DFT results

Crystal, Symmetry, System, Theory, Remark, Result, experiment
Co4YLu, F-43m, -, r²SCAN, -, average volume per atom 15.0 Å³/atom, -
Zn3Pt2Na, P6/mmm, -, GGA-PBE, -, formation energy from the elements -0.42 eV per atom, -
In4NiMgLu, P4/mmm, -, r²SCAN, -, 300 K resistivity of 8-nm-wide square nanowires calculated with the r²SCAN functional 23.5 micro-ohm cm, -
Zr3N2, Immm, -, "phonons alone in PBEsol, at 300 K", -, electron mean free path at 300 K 6.4 nm, -
SrZrN2, P63/mmc, -, r2SCAN+rVV10, without LO-TO splitting, highest Γ-point phonon frequency 610 cm-1, -
GaCsSbBr7, Cmc21, -, r2SCAN+rVV10, -, average volume per atom 35.2 Å³/atom, -
cubic MoBaO3, -, -, r²SCAN, -, formation energy from the elements -2.64 eV per atom, "formation enthalpy = -289 kcal/mol, or -2.506 eV/atom (298 K)"
AlKTe2, I-42d, -, r²SCAN, -, electron band mass 0.33 m0, -
ScHgAsI2, P3m1, -, r2SCAN+rVV10, -, calculated Eg 1.39 eV, -
HfCsF5, C2/m, -, r²SCAN, -, net magnetic moment μ 0.00 μ_B/atom, -
RbB2F7, P1, -, r2SCAN+rVV10, -, εs 4.4, -
BiNaO2, C2/c, -, G₀W₀@r2SCAN (with r2SCAN's spin-orbit coupling added), -, calculated G0W0+SOC direct band gap 2.43 eV; lowest direct bandgap relative to the fundamental bandgap (one-shot GW with spin-orbit interaction) 0.00 eV, -
LuOI, P4/nmm, -, r²SCAN, -, net magnetic moment μ 0.00 μ_B/atom, -
MgP, Fm-3m, -, r²SCAN, -, "photon-energy span of the optically clear window above the lowest-lying plasmon mode 0.00 eV; width of the photon-energy range with indefinite permittivity 0.00 eV; CIE 1976 a,b chroma 37; lightness index L* 89; color coordinate a* -7; CIELAB b* 36", -
Ac(HF2)3, Pm-3, -, HSE, -, average volume per atom 10.7 Å³/atom, -
Cr5In3O12, I213, -, r2SCAN+U, -, density 5.95 g cm⁻³; E_compound − E_competing phases 63 meV atom⁻¹, -
Be2CaN2, P-3m1, "temperature: 300, carriers: holes, doping: 19", r²SCAN, -, electronic relative permittivity εel provided to AMSET 5.2; εs (AMSET input) 13.8; effective polar phonon energy 84 meV; longitudinal modulus M passed to AMSET 361 GPa, -
SrRe2O8, P21/c, -, r²SCAN, without LO-TO splitting, highest Γ-point phonon frequency 1029 cm-1, -
Pt5MgSe, P4/mmm, -, r²SCAN, -, net magnetic moment μ 0.00 μ_B/atom, -
MoMgBa2O6, Fm-3m, -, "r2SCAN+rVV10 with independent particles and HSE06's gap, where absorption reaches 1 per μm", "by direct transitions alone, 0.32 eV above the indirect gap", threshold energy hν for an absorption coefficient of 1 per micron 3.79 eV, -
SnMgN2, I-42d, -, r²SCAN, -, density 5.09 g cm⁻³; cohesive energy 4.12 eV per atom, -
ReTe2, F-43m, -, r2SCAN+rVV10, -, lowest Γ-point optical vibrational wavenumber 64 cm-1; highest zone-centre phonon wavenumber with the longitudinal-optical (LO) correction 266 cm-1, -
Tl2SrI4, I4/mmm, -, r²SCAN, -, ε_inf 4.88, -
NF3, P63mc, -, BSE on r2SCAN, -, N K-edge linear dichroism 13.795 Mb; redshift of the first nitrogen K-edge peak from the conduction band onset by the Bethe-Salpeter equation 9.3 eV, -